First-principles data

MACE-MPA-0 (machine-learned potential) gives Ge3Si5 (Cmm2) (+1.6% uniaxial strain along [010]) (remark: without LO-TO splitting) a highest zone-center phonon of 405 cm-1.